Simulation summary

Within r2SCAN ΔSCF on r2SCAN+rVV10 geometries, a surface Hf atom (bonded to 7 O; 1.8 Å below the adsorbate-free surface's top heavy atom) beside intact adsorbed AlMeCl2 on hydroxylated monoclinic HfO2(-111), with 2.3 terminal OH and 2.3 bridging OH per nm² (coverage 0.76 per nm²) (remark: its lab check passed, but had no case like this; a bond of the surface opens; less sure for a transition metal in a compound) is found to have a Hf 4f7/2 core-level shift with respect to the substrate line of 0.15 eV, a Hf 4f7/2 core-level shift excluding final-state screening, relative to the same line of the substrate of 0.04 eV and a ΔBE_final(Hf 4f7/2) vs. substrate peak of 0.11 eV.